DFT results

formula; space group; case; functional; remark; result
indium gallium zinc oxide (InGaZnO₄); P2/m; N–N complex (N_O–N_O), Ga and Zn ordered in rows, charge +1, Ci but nearly C2h symmetry, local vibrational mode: the highest of 3 found about its light atoms, mainly a stretch of N-N; RPBE at r2SCAN's lattice; "its lab check passed, but had no case like this; the defect has a further local mode, which wasn't calculated"; harmonic wavenumber 1003 cm-1
pristine Ru(0001); -; "reaction RuO4 → RuO3* + O* at a full inhibitor layer of methanesulfonic acid (bound by MeSO3H → CH3SO3* + ½ H2; 5.7 per nm²), less one molecule per cell,, cell footprint 1.57 nm², gas pressure set to 10 Pa"; transition-state theory on rev-vdW-DF2//r2SCAN+rVV10; "not checked against measurements; from a constrained structure, not a true saddle; its electronic state is in doubt; the inhibitors move aside, over an unknown barrier; with estimated vibrations"; "Arrhenius activation energy of the reaction from the adsorbed state (250 °C) 0.93 eV; log10 of the rate constant of the reaction from the adsorbed state in s⁻¹ (250 °C) 4.2; log10 of the reverse rate constant in s⁻¹ (250 °C) 4.8; log10 of the forward rate per site in s⁻¹, ignoring the reverse reaction (250 °C) 3.9"
amorphous ternary oxide containing indium and gallium in a mole ratio of 1 to 1; -; O atom (bonded to 2 In and 2 Ga at 1.95 to 2.65 Å), no defects, quench #1; HSE06 on r2SCAN geometries; "such values missed their lab check; a learned potential made the glass"; quadrupole coupling C_Q of ¹⁷O 3.53 MHz
beta-Si3N4; P63/m; Se on N's site, on the N site with 3 Si neighbours at a mean 1.73 Å, net spin 0 μB at charge +1 and 1 μB at charge 0, in a metastable form at charge +1; HSE06 hybrid DFT; "one charge is never the lowest (negative U); such energies were too low in their lab check"; "vertical photoionization energy (electron release from charge 0) 4.38 eV; vertical emission energy if radiative (hole capture at charge 0) 1.38 eV"
wurtzite OZn; -; Mg–Li complex (Mg_Zn–Li_Zn), charge -1, atom: Mg with 4 O at 1.92 to 1.98 Å, part of the defect; r2SCAN meta-GGA; -; Bader charge of Mg (ground state) 1.66 e
La₄Pb₃ intermetallic; I4̄3d; geometry optimized at the r²SCAN level; GGA-PBEsol; "its Fermi surface is small, so slight doping could change this greatly; it has a gap, or nearly one, in some functional, so may be no metal"; product ρλ of resistivity and mean free path (constant mean free path) 438 ×10⁻¹⁶ Ω m²
gaseous ZrCl3(NEtMe); -; name: trichloro(ethylmethylamido)zirconium; B2GP-PLYP-D3(BJ)//ωB97X-D3(BJ); not checked against measurements; "vertical ionization energy 9.17 eV; adiabatic ionization energy 8.50 eV; vertical electron affinity 0.27 eV; adiabatic electron affinity 0.92 eV; anion vertical detachment energy 1.46 eV"
La,Ce-codoped m-ZrO₂ (P21/c), 12.5% La and 6.25% Ce per cation site, compensating V_O on 3.12% of O sites; -; fully relaxed, single Zr₂₆La₄Ce₂O₆₂ SQS; r2SCAN+rVV10; -; "mean Bader charge of La 2.15 e; mean Bader charge of Zr 2.67 e; mean Bader charge of Ce 2.38 e; mean Bader charge of O -1.33 e"
polar orthorhombic (Pca21) ZrO₂ with Ge on 6.25% of the cation sites; -; biaxially strained (0%) (001) film, single Zr₃₀Ge₂O₆₄ SQS, coherent polarization reversal, O-crossing path through Pbcm (cation planes traversed); r2SCAN+rVV10; -; "mean travel of the anions relative to the cations 0.801 Å; effective charge of an anion over its travel -2.03 e"
clean (101̄0) face of InN; -; "reaction B(C2H5)3(g) → B(C2H5)2* + C2H5* (dissociative adsorption; B(C2H5)2 goes to the N atom and C2H5 to the In atom) at two bonded surface atoms (bare In and bare N), slab model with a 1.61 nm² lateral cell"; RPBE//r2SCAN+rVV10; r2SCAN+rVV10 missed its lab check on barriers; "activation barrier (from the adsorbed state) 0.38 eV; transition-state energy (relative to the separated reactants) 0.36 eV; reverse barrier 1.61 eV"
aqueous conversion of [Hf(NCS)(OH)3(H2O)2] (distorted octahedral, singlet, ligand bound by 1 N) to [Hf(NCS)(OH)3(H2O)3] (pentagonal bipyramidal, singlet, ligand bound by 1 N); -; "balanced by liquid water; ligand, in any protonation state: thiocyanate"; r2SCAN-D4/SMD//B3LYP-D4 with no outer waters; not checked against measurements; standard Gibbs energy change at 25 °C 28.3 kJ/mol
amorphous multicomponent oxide with In, Ga and Zn cations in a mole ratio of 5:1:6; -; "Zn atom (neighbours O at 1.94, 1.95, 1.97 and 2.23 Å; nearest metal Zn at 3.03 Å; 2.9 Å from the defect) at interstitial H (charge +1; as a hydroxyl; nearest metals Zn at 2.6 Å, Zn at 2.6 Å, In at 2.6 Å, Zn at 2.8 Å and Zn at 2.8 Å)"; r2SCAN meta-GGA; "not checked against measurements; a learned potential made the glass; includes a lasting rearrangement of the glass; without the cell's charged background, about 0.2 eV higher per unit of positive charge; with the core hole its sign may differ"; "initial-state Zn 1s binding-energy shift (relative to its element's mean in the defect-free film) 0.11 eV; initial-state Zn 1s binding-energy shift (relative to the same atom without the defect) 0.14 eV"
perovskite-structured BaZrO₃; -; (110) epitaxial film at a biaxial misfit strain of 0%, C2/c phase; DD-PBE0 on r2SCAN+rVV10 geometries; "not checked against measurements; its symmetry isn't settled"; calculated band gap 5.07 eV
CH₂CHCH(a) → CHCHCH(a) + H(a) on CoAl(110)-Al/Co; -; -; rev-vdW-DF2; -; "C-H distance in the transition state (breaking bond) 1.64 Å; magnitude of the transition state's imaginary frequency (rigid slab) 740 cm-1; net Bader charge on the adsorbate in the transition state -1.55 e; zero-point correction to the forward barrier -0.13 eV"
low quartz (O₂Si); -; F–C complex (F_O–C_Si), charge 0, spin 1/2, about C1 symmetry, nucleus: O with 1 C at 1.36 Å and 1 Si at 1.64 Å, 1.36 Å from the atom with the most spin; HSE06 hybrid DFT; -; net p spin on the atom (in its PAW sphere) 0.064 electrons
amorphous multicomponent oxide with In, Ga and Zn cations in a mole ratio of 3:1:1; -; "O atom (neighbours Ga at 1.82 Å (which has 5 O), Zn at 1.93 Å (4 O), In at 2.11 Å (5 O); 2.78 Å from the defect) at an O vacancy (charge +2; the missing O was bonded to 2 In and 1 Zn; nearest metals In at 2.6 Å, In at 2.6 Å, Zn at 2.9 Å, Ga at 3.1 Å and In at 3.5 Å)"; HSE06 on r2SCAN geometries; "such values missed their lab check; a learned potential made the glass; includes a lasting rearrangement of the glass"; "quadrupole coupling C_Q of ¹⁷O 5.18 MHz; field-gradient asymmetry η 0.68"